formula  symmetry  theory  bulk modulus B [GPa]
In2GaSe3  Immm  PET-MAD-S 1.6 (machine-learned potential)  45